Simulation summary

DFT (PBEsol) predicts that the (100) surface of Pd2GeSi in Pmn21 (7.0 Å film) has a work function of 4.63 eV.